formula, space group, system, method, remark, incompressibility [GPa]
AuAgSn4, Imma, -, PET-OMat-S (machine-learned potential), doubtful: it relaxed to a cell whose proportions differ from the given one's by over 8%, 52
La2AgPtGa4Al8, I4/mmm, -, PET-OMat-S (machine-learned potential), -, 81
PdCu2Li2, R-3m, -, DFT-PBEsol, -, 81
Nb5Mo, P-3m1, -, MACE-MPA-0 (machine-learned potential), -, 197
Re3FePdNi3, P4mm, -, SevenNet-l3i5 (machine-learned potential), -, 292
Al2In6P2Sb5As, Cm, -, PET-OMAD-S (machine-learned potential), -, 49
CsK2I3, P-3m1, -, DFT-HSE06, -, 10
MgPd5Ga2, I4/mmm, constrained to the MgPd5Cd2 lattice, PET-MAD-S 1.6 (machine-learned potential), -, 85
FeSn2, Fddd, -, DFT-r2SCAN, -, 78
ZrIrCo, Imma, -, PET-OMat-S (machine-learned potential), -, 205
Pb3SnS4, Pm-3m, -, DFT-PBEsol, -, 60
Zr2SiC, P6_3/mmc, -, DFT-r2SCAN, -, 158